When an O atom (bonded to 2 Ga and 2 Zn at 1.86 to 2.24 Å) in a-GaZnO (Ga:Zn = 2:1) (defect-free, melt-quenched sample 3) is calculated with DFT-r2SCAN (remark: such values missed their lab check; a learned potential made the glass), the NQCC C_Q for ¹⁷O is 3.40 MHz and the electric field gradient asymmetry parameter is 0.05.
When Pca2₁ Hf0.5Zr0.5O2 with Si on 3.12% and Ce on 3.12% of the cation sites (no applied stress, one SQS realization with cell contents Hf15Zr15SiCeO64) is calculated with DFT-PBEsol (remark: not checked against measurements), the mean optical dielectric constant is 5.39.
When the reaction RuCp2(g) + 5 H2(g) → Ru(s) + 5 C2H4(g) is calculated with rev-vdW-DF2 (remark: this method missed its lab check, putting depositions too far uphill), the electronic energy of reaction is -0.17 eV.
We ran PBEsol on HSE06 geometries on C on Al's site next to La on Al's site in alpha-Al2O3 in R-3c (charge -2, spin 1/2, about C1 symmetry, nucleus: Al with 6 O at 1.78 to 2.05 Å, 2.8 Å from the atom with the most spin) (remark: the isotropic part lacks core polarization) and found that its isotropic ²⁷Al HFCC is 42.4 MHz and its ²⁷Al dipolar hyperfine coupling b (A∥ = a_iso + 2b) is 3.08 MHz.
We ran HSE06 ΔSCF on r2SCAN+rVV10 geometries on an F atom (bonded to W, and to Zr of the surface; one of 3 alike) of intact adsorbed WF6 on hydroxylated m-ZrO2(-111) slab with 4.5 bridge-bonded OH per nm² of surface (at a coverage of 0.75/nm²) (remark: not checked against measurements; a bond of the surface opens) and found that its F 1s binding energy shift relative to F bonded to W in gas-phase WF6 is -3.70 eV.
When the reaction Al* + 3 F* + 2 PEt3(g) → Al vacancy + AlF3(PEt3)2(g) at a top Al atom (originally bonded to 6 F) on (01-12) surface of α-AlF3 at its hexacoordinate site (surface area of 1.92 nm² per cell) is calculated with ωB97M-V//r2SCAN+rVV10 (remark: not checked against measurements), the energy change of the overall reaction per etched atom is 3.25 eV.
When Pca2₁ ZrO2 with La on 3.12% and V on 3.12% of the cation sites (σ = 0, Zr30LaVO64 SQS (one configuration), homogeneous P reversal through P4_2/nmc) is calculated with DFT-r2SCAN (remark: the same calculation in r2SCAN+rVV10 missed its lab check; real films switch at far lower fields), the intrinsic switching field from the maximum slope of the energy path, forward is 7.3 MV/cm and the intrinsic coercive field from the maximum slope of the switching path, backward is 7.1 MV/cm.
When the reaction Rh(acac)(cod)* → Rh(cyclo[CH2CH2CHCHCH2CHCHCH])(acac)* + H* on Rh(111) precovered with 23.5 B per nm² (1.57 nm² cell, acac: acetylacetonate, cod: 1,5-cyclooctadiene) is calculated with optB88-vdW//rev-vdW-DF2 (remark: the same calculation in rev-vdW-DF2 missed its lab check on clean surfaces' barriers; the layer has a lower arrangement that the search missed; the surface itself rearranges; the search may have missed a lower arrangement of the layer), the transition-state level on the energy profile, with the gas-phase reactant as zero is -0.90 eV.
When the gas-phase protolysis Mo(CH2CHCH2)Cp(CO)2 + HN(CH3)2 → Mo(N(CH3)2)Cp(CO)2 + CH3CHCH2 is calculated with PBE0-D3(BJ)//ωB97X-D3(BJ) (remark: the same calculation in ωB97M-V missed its lab check on transition metals' reaction enthalpies), the ΔH_rxn at 298 K is 49.2 kJ mol⁻¹.
When the etch step (*O)SiF3 + CF2(g) → SiF3-CF2-*O (CF2 inserting into the Si-O back bond; once the site has reacted with 2 HF) on SiO2 (amorphous, F coverage 4.1 nm⁻²) (initial bond lengths at the reacting Si: Si–F 1.56, 1.57 and 1.57, Si–O 1.60 Å, cleaved bond 1.60 Å, 1.45 nm² supercell) is calculated with r2SCAN+rVV10 (remark: one patch of a glass that a learned potential made; one site of one small amorphous model; the surface is metastable, as it has a lower form; charges from the smooth valence density), the net Bader charge on the atoms originating from the gas, with the products adsorbed is -0.11 e.
When a defect pair of magnesium on the silicon site and phosphorus on the carbon site in 4H-carborundum (4H polytype, charge +2, spin 3/2, on the quasi-cubic site of C and the quasi-cubic site of Si, about C3v symmetry, nucleus: Si with 4 C at 1.85 to 1.93 Å, 1.89 Å from the atom with the most spin, mean of 3 alike) is calculated with PBEsol on HSE06 geometries (remark: the isotropic part lacks core polarization), the isotropic part of the ²⁹Si hyperfine tensor is 5.21 MHz and the anisotropic ²⁹Si hyperfine constant b (A∥ = a + 2b) is -0.63 MHz.
We ran r2SCAN+rVV10 on the band of the antisymmetric N-H stretch of NH2 bonded to Si (the higher in wavenumber of 2 such; one mode per cell) at the reacting site before the step N-H* + SiMe3(NMe2) → N-SiMe3* + HNMe2 on a-Si3N4 surface (4.3 NH2 nm⁻², 4.3 NH nm⁻²) (in-plane cell area of 1.2 nm²) (remark: one small patch, and a learned potential made the glass) and found that its average length of the stretching bonds is 1.011 Å and its axial component of the bond's Cartesian interatomic force constant is 41.9 eV/Å².
When a lone Al adatom on 3% biaxially compressed W(110) is calculated with RPBE (remark: the same calculation in r2SCAN+rVV10 missed its lab check on metal adatoms), the adatom adsorption energy, E_ads = E(slab+atom) − E(slab) − E(atom) is -3.450 eV.
We ran ωB97M-V/SMD//B3LYP-D4 on ScF2(H2O)-NHSc(OH)2(H2O)(aq) (starting structure, before any attack on the bond at the dash) and found that its Sc-N WBO (bond to leaving group) is 0.49, its IAO-derived charge of the scandium center is 1.55 e, its leaving N atom charge (IAO) is -1.04 e, its HOMO energy is -10.775 eV and its LUMO energy (may be a diffuse state) is 0.477 eV.
We ran r2SCAN ΔSCF on r2SCAN+rVV10 geometries on a Si atom (in C3H9Si; bonded to 3 C, and to As of the surface) of the adsorbed product of the step SiMe3(NMe2) → SiMe3* + NMe2* on clean InAs(110) surface (at a coverage of 0.64/nm²) (remark: its lab check passed, but had no case like this; the product may have lower forms) and found that its BE(Si 2p3/2) relative to E_vac of the surface prior to adsorption (single-line experimental calibration) is 104.95 eV.
When S on the Si site near the interface of Si4O5N2 on Si(001) (d_int = 2.9 Å (in Si, from interface #1)) is calculated with DFT-HSE06 (remark: one site in one model; shallow levels aren't counted), the stable charge state at the Si VBM is 2 e and the stable defect charge at the n-type limit of the Si gap (EF = E_CBM) is 0.00 e.
When germanium on the selenium site in cubic MgZn7Se8 in F-43m, No. 216 (ordered alloy, 16e site, CN = 4 (Zn), mean bond 2.47 Å, μi set to the pure elemental phases) is calculated with DFT-HSE06 (remark: not checked against measurements), the ΔEf(q = -1) with the Fermi energy at the VBM is 5.61 eV and the ΔEf(q = -2) with the Fermi energy at the VBM is 7.76 eV.
We ran DFT-r2SCAN on a Zn atom (bonded to 4 O; 3.79 Å from the defect) at interstitial H (charge +1; as a hydroxyl; nearest metals Zn at 2.3 Å, Zn at 2.4 Å, In at 2.5 Å, In at 2.7 Å and Zn at 2.9 Å) in amorphous In-Zn oxide (In:Zn = 1:5) (remark: such values missed their lab check; a learned potential made the glass) and found that its ⁶⁷Zn C_Q is 33.3 MHz and its electric field gradient asymmetry parameter is 0.30.
When the second transition state in the aqueous oxidation of the Ge-Ge bond of GeH2(OH)-GeH3 (a cluster model of germanium) by H2O2 with HF (3 further explicit waters, etchant at 1 mol/L, its parts already together, multistep oxidation; at this point: Ge-F forms, Ge-O forms, Ge-Ge breaks, O-O breaks and H transfer) is calculated with B3LYP-D4/C-PCM, the Ge(central)–Ge(leaving) bond length is 2.571 Å and the magnitude of the unstable-mode frequency is 645 cm-1.
When an ordered monolayer of the carboxylic acid C3H6O2 (R-COOH → RCOO* + H*, R = ethyl, H* on a surface anion) on clean wz-ZnO(10-10) surface (3-molecule cell, 4.47 molecules/nm²) is calculated with rev-vdW-DF2 (remark: this kind of calculation missed its lab check; such changes were mostly too negative), the change in work function after coating, taken as the vacuum-level step with band bending neglected is -0.54 eV.
When N(CH3)2 on Si-terminated TaSi2(10-12) with 11.8 preadsorbed Si atoms per nm² (in-plane cell area 1.53 nm²) is calculated with rev-vdW-DF2 (remark: this method missed its lab check on clean surfaces), the formation energy taking CH4(g), NH3(g) and H2(g) as reference states is 0.75 eV and the shift in adsorption energy vs. the clean surface (positive if weaker) is 0.15 eV.
When the band of the antisymmetric Al-N stretch of N bonded to three Al and Hf (3 modes per cell) at the reacting site after the step N-H* + N-Hf(NH2)3* → (N)2Hf(NH2)2* + NH3 (earlier: HfCl4 binds at N-H and loses Cl as HCl, then NH3 replaces the grafted group's Cl with NH2, releasing HCl (three times)) on AlN(10-10), with one NH2 on each top Al and one H on each top N (0.9 nm² cell) is calculated with r2SCAN+rVV10 (remark: the product may have lower forms), the average length of the stretching bonds is 1.857 Å, the axial component of the bond's Cartesian interatomic force constant is 10.7 eV/Å² and the contribution of the assigned motion to the band is 43 %.
When Al/H co-substituted polar orthorhombic Hf0.5Zr0.5O2, Al at 3.12% of the cation sublattice and H at 1.56% of the anion sublattice (no applied stress, one SQS realization with cell contents Zr16Hf15AlO63H) is calculated with r2SCAN+rVV10, the effective coordination of Al atoms is 5.8, the average bond length of Al is 1.955 Å, the effective coordination of Hf atoms is 6.8, the average bond length of Hf is 2.125 Å, the effective coordination of Zr atoms is 6.7 and the average bond length of Zr is 2.142 Å.
We ran DFT-HSE06 on a defect pair of an arsenic antisite on the gallium site and tin on the gallium site in gallium monoarsenide (charge 0, spin 1/2, about Cs symmetry, nucleus: As with 4 Ga at 2.44 to 2.45 Å, 5.56 Å from the atom with the most spin) (remark: the isotropic part lacks core polarization; in a test radical the isotropic part was over 25% off the all-electron value) and found that its isotropic hyperfine coupling to arsenic-75 is 52.4 MHz and its ⁷⁵As anisotropic hyperfine constant b (A∥ = a + 2b) is 4.20 MHz.